Simulation summary

compound; system; theory; remark; segregation energy from the sixth atomic layer to the third atomic layer, negative if favourable [eV]
unpassivated clean AlN(101̄0) surface; neutral As atom on N's site, surface cell area 1.23 nm²; HSE06-D3(BJ)//r2SCAN+rVV10; "r2SCAN+rVV10 missed its lab check; includes a rearrangement of the surface"; -0.51